Computed values

Task: estimate the MACE-MPA-0 (machine-learned potential) result for trigonal Zn$_{6}$S$_{5}$Se [P3m1].
Answer: E$_{form}$ -0.79 eV/atom